Relaxed structures from a DFT study of an ordered monolayer of the carboxylic acid C19H38O2 (R-COOH → RCOO* + ½ H2, R = octadecyl) on bare Pd(111)

They can include metastable forms, forms that only their symmetry keeps from distorting, and reference structures, such as a clean host or a free molecule. Many lattices were held, and may come from another functional. Learned potentials proposed many of the starting structures, and made any amorphous part.

A slab (19 C, 37 H, 2 O and 16 Pd atoms), relaxed in rev-vdW-DF2 with the first 8 atoms held:
74
Lattice="-5.5019 0 0 0 -4.7647 0 0 0 54" pbc="T T F"
Pd -2.751 -3.176 1
Pd 0 -3.176 1
Pd -4.126 -0.794 1
Pd -1.375 -0.794 1
Pd -4.126 -3.97 3.246
Pd -1.375 -3.97 3.246
Pd -2.751 -1.588 3.246
Pd 0 -1.588 3.246
Pd -4.121 -2.403 5.497
Pd -1.381 -2.401 5.501
Pd -2.75 -0.043 5.525
Pd -0.001 -0.035 5.48
Pd -2.753 -3.254 7.746
Pd -0.002 -3.246 7.697
Pd -4.128 -0.879 7.798
Pd -1.377 -0.875 7.819
O -4.353 -0.6 9.861
O -1.135 -0.574 9.893
C -5.484 -0.31 10.381
H -3.625 -3.245 11.283
H -0.651 -3.446 11.538
C -5.465 -4.301 11.688
C -4.08 -3.817 12.114
H -3.416 -4.685 12.28
H -0.436 -0.16 12.469
H -2.264 -1.929 12.998
H -4.781 -2.064 13.171
C -4.137 -2.944 13.366
C -2.761 -2.468 13.831
H -2.123 -3.347 14.047
H -4.63 -3.498 14.19
H -0.907 -0.595 14.745
H -3.433 -0.674 14.84
C -2.817 -1.566 15.064
C -1.441 -1.123 15.561
H -0.826 -2.016 15.789
H -3.346 -2.097 15.881
H -5.09 -4.016 16.469
H -2.111 -4.088 16.562
C -1.499 -0.218 16.791
C -0.12 -4.543 17.286
H -5.009 -0.673 17.511
H -2.032 -0.744 17.608
H -3.765 -2.675 18.192
H -0.787 -2.745 18.292
C -0.174 -3.64 18.517
C -4.296 -3.203 19.01
H -3.683 -4.098 19.234
H -0.705 -4.167 19.335
H -2.44 -1.33 19.917
H -4.963 -1.407 20.019
C -4.348 -2.301 20.242
C -2.969 -1.86 20.734
H -2.354 -2.754 20.956
H -4.877 -2.83 21.06
H -1.118 -4.749 21.649
H -3.639 -0.067 21.746
C -3.024 -0.961 21.968
C -1.646 -0.52 22.463
H -1.03 -1.414 22.681
H -3.554 -1.492 22.784
H -5.306 -3.398 23.394
H -2.321 -3.499 23.484
C -1.703 -4.392 23.703
C -0.327 -3.951 24.201
H -5.207 -0.078 24.404
H -2.231 -0.164 24.516
H -1.002 -2.183 25.247
H -3.959 -2.094 25.163
C -0.384 -3.077 25.455
C -4.503 -2.648 25.946
H -3.888 -3.524 26.213
H -0.909 -3.629 26.257
H -4.569 -1.998 26.832

A slab (16 Pd atoms), relaxed in rev-vdW-DF2 with the first 8 atoms held:
16
Lattice="-5.5019 0 0 0 -4.7647 0 0 0 54" pbc="T T F"
Pd -2.751 -3.176 1
Pd 0 -3.176 1
Pd -4.126 -0.794 1
Pd -1.375 -0.794 1
Pd -4.126 -3.97 3.246
Pd -1.375 -3.97 3.246
Pd -2.751 -1.588 3.246
Pd 0 -1.588 3.246
Pd -4.125 -2.391 5.5
Pd -1.376 -2.392 5.499
Pd -2.751 -0.008 5.492
Pd -0.001 -0.011 5.499
Pd -5.5 -3.198 7.77
Pd -2.75 -3.199 7.768
Pd -4.125 -0.816 7.766
Pd -1.374 -0.815 7.764
